Computed values

## α-cristobalite SiO2(101) with 4.9 single silanols per nm², surface O atom (bonded to Si, and to Sb of the adsorbate; 0.4 Å below the adsorbate-free surface's top heavy atom) beside the adsorbed product of the step O-H* + SbI3 → O-SbI2* + HI, coverage 0.61 per nm²
PBEsol ΔSCF on r2SCAN+rVV10 geometries results
remark: its lab check passed, but had no case like this; the product may have lower forms; less sure, as electrons probably drifted into a level that the hole pulls down
core-level O 1s binding energy (from the vacuum level of the adsorbate-free surface, calibrated to one measured line): 537.01 eV
core-level O 1s binding-energy shift (relative to the substrate's own line): -0.93 eV